First-principles data

At the r²SCAN level, Ho2HgO4 (C2/m) shows a bulk modulus of 129 GPa.
At the r²SCAN level, La5Ag2Ga2 (Cmce) shows a states at the Fermi level of 1.16 per eV per atom.
According to r²SCAN, Mo4Sc2Si5 (Ibam) has a mean Bader basin volume (Sc) of 10.4 Å³, a mean Bader basin volume (Mo) of 16.0 Å³ and a mean Bader basin volume (Si) of 16.4 Å³.
According to r²SCAN, HfCuZn4 (P4/mmm) has a wavelength (dip in reflectance) of 510 nm and a reflectance (dip in reflectance) of 51 %.